Simulation summary

Within transition-state theory on r2SCAN+rVV10 (no better than guessing on published processes), the initial uptake of (1,3-cyclohexadiene)(p-cymene)ruthenium with no inhibitor on H-terminated Si(100)-(2×1) (one H per dimer atom) vs. a-SiO2 (4.1 OH/nm²) (precursor at 10 Pa) (remark: this method missed its lab check on sticking probabilities; first steps on ideal surfaces, not a film's selectivity; one patch of a glass that a learned potential made; the limits are for a further step that takes 1 s or no time; the slab has a lower form; this approach missed its lab check on selectivity; uptake on H-terminated Si is rough; uptake on SiO2 may be too low) is found to have a lower limit of log10 of the uptake rate on H-terminated Si over that on SiO2 (150 °C) of -13.4, a lower limit of log10 of the uptake rate on H-terminated Si over that on SiO2 (250 °C) of -10.5, a lower limit of log10 of the uptake rate on H-terminated Si over that on SiO2 (350 °C) of -8.7, a upper limit of log10 of the uptake rate on H-terminated Si over that on SiO2 (150 °C) of -1.9, a upper limit of log10 of the uptake rate on H-terminated Si over that on SiO2 (250 °C) of 1.3 and a upper limit of log10 of the uptake rate on H-terminated Si over that on SiO2 (350 °C) of 3.5.